First-principles data

Crystal	System	Method	Remark	Result
bare TiN(100) surface	trimethylgallium adsorbed on a full inhibitor layer of aniline (bound by aniline → C6H6N* + ½ H2; 4.5 per nm²), less one molecule per cell,, 1.78 nm² supercell, gas pressure 10 Pa	transition-state theory on rev-vdW-DF2//r²SCAN+rVV10	not checked against measurements; with estimated vibrations	log10 of the equilibrium fractional coverage by the intact molecule, ignoring reactions (250 °C) -6.4
amorphous HfO₂ with 6.7×10¹⁴ OH/cm²	HfCl4 adsorbed on a full inhibitor layer of benzoic acid (bound by PhCOOH + OH* → C7H5O2* + H2O; 5.0 per nm²), less one molecule per cell,, 1.19 nm² supercell, gas pressure 10 Pa	transition-state theory on ωB97M-V//r²SCAN+rVV10	not checked against measurements; one patch of a glass that a learned potential made; with estimated vibrations	log10 of the equilibrium fractional coverage by the intact molecule, ignoring reactions (250 °C) -7.2
OH/H-terminated Si(100)-(2×1) (one of each per dimer, all OH on the same side of the dimer row)	HfCl4 adsorbed on a full inhibitor layer of (dimethylamino)trimethylsilane (bound by SiMe3(NMe2) + H* → SiC3H9* + C2H7N; 3.4 per nm²), 1.18 nm² supercell, gas pressure 10 Pa	transition-state theory on rev-vdW-DF2//r²SCAN+rVV10	not checked against measurements; with estimated vibrations	log10 of the equilibrium fractional coverage by the intact molecule, ignoring reactions (250 °C) -10.8
disordered RuO2 layer on Ru(0001), with 3.8 OH per nm² (a model of ruthenium's native oxide), carrying the product of O-H* + MoF6 → O-MoF5* + HF	H2 adsorbed, 1.57 nm² supercell, gas pressure 10 Pa	transition-state theory on optB88-vdW//r²SCAN+rVV10	not checked against measurements; its electronic state is in doubt; one patch of a glass that a learned potential made; the precursor's own reaction is doubtful	log10 of the equilibrium fractional coverage by the intact molecule, ignoring reactions (250 °C) -8.0
amorphous MoO3 with 4.1 OH per nm² (a model of molybdenum's native oxide)	HfCl4 adsorbed on a full inhibitor layer of bis(dimethylamino)dimethylsilane (bound by SiMe2(NMe2)2 + H* → SiC4H12N* + C2H7N; 2.0 per nm²), 1.46 nm² cell, gas at 10 Pa	transition-state theory on r²SCAN+rVV10	not checked against measurements; one patch of a glass that a learned potential made; with estimated vibrations	log10 of the equilibrium fractional coverage by the intact molecule, ignoring reactions (250 °C) -2.7
clean Ir(111)	bis(ethylcyclopentadienyl)ruthenium adsorbed on a full inhibitor layer of (dimethylamino)trimethylsilane (bound by SiMe3(NMe2) → SiC5H14N* + ½ H2; 1.9 per nm²), less one molecule per cell,, 1.59 nm² supercell, gas pressure 10 Pa	transition-state theory on rev-vdW-DF2//r²SCAN+rVV10	not checked against measurements; with estimated vibrations	log10 of the equilibrium fractional coverage by the intact molecule, ignoring reactions (250 °C) -4.4
clean W(110)	H2 adsorbed on a full inhibitor layer of ethanethiol (bound by EtSH → C2H5S* + ½ H2; 6.1 per nm²), 1.48 nm² supercell, gas pressure 10 Pa	transition-state theory on r²SCAN+rVV10	this method missed its lab check on layers' densities and losses	log10 of the equilibrium fractional coverage by the intact molecule, ignoring reactions (250 °C) -6.3
clean Pt(111)	(ethylcyclopentadienyl)(pyrrolyl)ruthenium adsorbed, 1.07 nm² supercell, gas pressure 10 Pa	transition-state theory on r²SCAN+rVV10	a lower, reacted state exists; its electronic state is in doubt	log10 of the equilibrium fractional coverage by the intact molecule, ignoring reactions (250 °C) 0.0
amorphous SiO₂ with 4.1×10¹⁴ OH/cm²	H2O adsorbed on a full inhibitor layer of butanoic acid (bound by nPrCOOH + OH* → C4H7O2* + H2O; 3.4 per nm²), 1.45 nm² supercell, gas pressure 10 Pa	transition-state theory on rev-vdW-DF2//r²SCAN+rVV10	r2SCAN+rVV10 missed its lab check on layers' densities and losses; one patch of a glass that a learned potential made; the slab has a lower form	log10 of the equilibrium fractional coverage by the intact molecule, ignoring reactions (250 °C) -7.9
dimerized (100) face of Si₀.₅Ge₀.₅ (2×1 reconstruction, every dimer atom singly H-terminated)	bis(cyclopentadienyl)ruthenium adsorbed, 1.22 nm² supercell, gas pressure 10 Pa	transition-state theory on rev-vdW-DF2//r²SCAN+rVV10	not checked against measurements; one random arrangement of the alloy	log10 of the equilibrium fractional coverage by the intact molecule, ignoring reactions (250 °C) -8.0
clean Mo(110)	Mo(CO)6 adsorbed on a full inhibitor layer of acetic acid (bound by AcOH → C2H3O* + O* + ½ H2; 3.9 per nm²), 1.54 nm² supercell, gas pressure 10 Pa	transition-state theory on rev-vdW-DF2//r²SCAN+rVV10	not checked against measurements; with estimated vibrations	log10 of the equilibrium fractional coverage by the intact molecule, ignoring reactions (250 °C) -9.0
amorphous Si3N4 with 4.3 NH2 and 4.3 NH per nm²	bis(ethylcyclopentadienyl)ruthenium adsorbed on a full inhibitor layer of octylphosphonic acid (bound by OctPO3H2 + NH2* → PC8H18O3* + NH3; 4.3 per nm²), less one molecule per cell,, 1.16 nm² cell, gas at 10 Pa	transition-state theory on r²SCAN+rVV10	not checked against measurements; one patch of a glass that a learned potential made; the reference layer relaxed to a lower form; the slab has a lower form; with estimated vibrations	log10 of the equilibrium fractional coverage by the intact molecule, ignoring reactions (250 °C) -9.4
pristine W-terminated WC(0001) surface	tricarbonyl(trimethylenemethane)ruthenium adsorbed on a full inhibitor layer of aniline (bound by aniline → C6H6N* + ½ H2; 3.4 per nm²), less one molecule per cell,, 0.88 nm² supercell, gas pressure 10 Pa	transition-state theory on r²SCAN+rVV10	not checked against measurements; the layer has a lower form; with estimated vibrations	log10 of the equilibrium fractional coverage by the intact molecule, ignoring reactions (250 °C) 0.0
amorphous Al₂O₃ with 7.2×10¹⁴ OH/cm²	MoO2Cl2 adsorbed on a full inhibitor layer of butylsilane (bound by SiH3(nBu) + H* → SiC4H11* + H2; 2.7 per nm²), 1.11 nm² supercell, gas pressure 10 Pa	transition-state theory on rev-vdW-DF2//r²SCAN+rVV10	not checked against measurements; one patch of a glass that a learned potential made; the slab has a lower form; with estimated vibrations	log10 of the equilibrium fractional coverage by the intact molecule, ignoring reactions (400 °C) -9.3
clean Cu(111)	tricarbonyl(trimethylenemethane)ruthenium adsorbed on a full inhibitor layer of imidazole (bound by imidazole → C3H3N2* + ½ H2; 6.1 per nm²), less one molecule per cell,, 1.48 nm² supercell, gas pressure 10 Pa	transition-state theory on optB88-vdW//r²SCAN+rVV10	not checked against measurements; with estimated vibrations	log10 of the equilibrium fractional coverage by the intact molecule, ignoring reactions (250 °C) -7.5
hydroxylated hexagonal La2O3(0001), with 10.0 OH per nm²	HfCl4 adsorbed on a full inhibitor layer of butanethiol (bound by BuSH + OH* → C4H9S* + H2O; 5.8 per nm²), 1.20 nm² cell, gas at 10 Pa	transition-state theory on rev-vdW-DF2//r²SCAN+rVV10	not checked against measurements; the slab has a lower form; the surface has many forms, and lower ones may exist; with estimated vibrations	log10 of the equilibrium fractional coverage by the intact molecule, ignoring reactions (250 °C) -10.5
amorphous WO3 with 4.1 OH per nm² (a model of tungsten's native oxide), carrying the product of O-H* + RuCp2 → O-Ru(C5H5)* + CpH	H2 adsorbed, 1.46 nm² cell, gas at 10 Pa	transition-state theory on optB88-vdW//r²SCAN+rVV10	not checked against measurements; one patch of a glass that a learned potential made; the precursor's own reaction is doubtful	log10 of the equilibrium fractional coverage by the intact molecule, ignoring reactions (250 °C) -6.7
clean Co(0001)	tetrakis(ethylmethylamido)hafnium adsorbed, 1.47 nm² supercell, gas pressure 10 Pa	transition-state theory on rev-vdW-DF2//r²SCAN+rVV10	this method missed its lab check on desorption	log10 of the equilibrium fractional coverage by the intact molecule, ignoring reactions (250 °C) -0.4
hydroxylated rutile SnO₂(110), with 4.7 terminal OH and 4.7 bridging OH per nm²	MoO2Cl2 adsorbed, 1.29 nm² supercell, gas pressure 10 Pa	transition-state theory on rev-vdW-DF2//r²SCAN+rVV10	not checked against measurements; sensitive to the slab's thickness	log10 of the equilibrium fractional coverage by the intact molecule, ignoring reactions (250 °C) -7.9
clean Ru(0001)	bis(ethylcyclopentadienyl)ruthenium adsorbed on a full inhibitor layer of benzoic acid (bound by PhCOOH → C7H5O2* + ½ H2; 1.9 per nm²), 1.57 nm² supercell, gas pressure 10 Pa	transition-state theory on r²SCAN+rVV10	not checked against measurements; with estimated vibrations	log10 of the equilibrium fractional coverage by the intact molecule, ignoring reactions (250 °C) -6.0
AlN(0001), with NH2 on three in four of the top Al atoms and NH3 on the rest, carrying the product of N-H* + Ru(EtCp)(NC4H4) → N-Ru(EtCp)* + pyrrole	H2 adsorbed, 1.00 nm² supercell, gas pressure 10 Pa	transition-state theory on optB88-vdW//r²SCAN+rVV10	not checked against measurements; the polar slab has an unscreened field; the precursor's own reaction is doubtful	log10 of the equilibrium fractional coverage by the intact molecule, ignoring reactions (250 °C) -7.1
H-terminated Ge(100)-(2×1), one H per surface dimer atom	MoOCl4 adsorbed, 1.28 nm² supercell, gas pressure 10 Pa	transition-state theory on rev-vdW-DF2//r²SCAN+rVV10	not checked against measurements; an electron probably moves on adsorption	log10 of the equilibrium fractional coverage by the intact molecule, ignoring reactions (250 °C) -4.3
amorphous Ta₂O₅ substrate (OH density 4.7/nm²) after the Mo(NtBu)2(NMe2)2 precursor chemisorbs on O-H* and loses one amido ligand as dimethylamine to leave O-Mo(NtBu)2(NMe2)*	H2 adsorbed, 1.27 nm² supercell, gas pressure 10 Pa	transition-state theory on ωB97M-V//r²SCAN+rVV10	not checked against measurements; one patch of a glass that a learned potential made; the reference surface relaxed to a lower form; the slab has a lower form	log10 of the equilibrium fractional coverage by the intact molecule, ignoring reactions (250 °C) -7.7
hydroxylated monoclinic ZrO2(-111), with 4.5 bridging OH per nm², carrying the product of Ru(C6H6)(chd) → Ru(C6H6)* + chd	H2 adsorbed, 1.33 nm² supercell, gas pressure 10 Pa	transition-state theory on rev-vdW-DF2//r²SCAN+rVV10	not checked against measurements	log10 of the equilibrium fractional coverage by the intact molecule, ignoring reactions (250 °C) -8.5